DFT results

Crystal & Case & Method & Remark & ¹⁷O NMR quadrupolar coupling parameter C_Q [MHz] \\
\hline
amorphous InGaZnO4 of low density (4.75 g/cm³) & O atom (bonded to 2 In and 1 Zn; 3.23 Å from the defect) at an O vacancy (charge +2; the missing O was bonded to 3 In; nearest metals In at 2.3 Å, In at 2.5 Å, In at 2.7 Å, Ga at 3.2 Å and Ga at 3.6 Å) & LAK on r²SCAN geometries & such values missed their lab check; a learned potential made the glass & 5.25 \\